Simulation summary

orthorhombic NiTi$_3$ (Imm2, #44), aluminum on the nickel site (Al$_\text{Ni}$), 20% Al-doped | HSE06 | density of states within about 0.4 eV of the Fermi level 0.673 states/eV per atom
Pb3S2Te (P-1), neutral Pb vacancy (next to 5 S and 1 Te), 24-atom cell, from the pure elements | r2SCAN | formation energy 2.5 eV